Computed values

PET-OMat-S (machine-learned potential) predicts that Al4P3As (Cm) has an arithmetic mean of the Voigt and Reuss shear moduli of 44.57 GPa, a Young's modulus E in the Hill approximation of 112.5 GPa, a polycrystalline Poisson's ratio ν (Hill average) of 0.263, a H_V (empirical estimate) of 6.730 GPa, an isotropic aggregate V_P of 7.212 km s⁻¹ and an aggregate shear-wave velocity V_S of 4.092 km s⁻¹. rev-vdW-DF2 gives Sn2SeTe (Amm2, No. 38) (+1.5% biaxial strain in the (001) plane) a lattice constant a of 4.512 Å, a unit cell dimension b of 4.459 Å, a cell parameter along the c axis of 12.06 Å, a theoretical density of 6.075 g/cm³, a mean nearest-neighbour (NN) spacing of 2.828 Å and a smallest first-neighbour distance of tellurium of 2.939 Å.